Calculated properties

Within r2SCAN+rVV10, amorphous As29S71 (remark: a learned potential made the glass) is found to have a mass density of 2.781 g/cm3, a Young's modulus of 11.901 GPa, an average coordination number of 2.287, a mean bond length of 2.230 Å and an E_form of -0.016 eV atom⁻¹.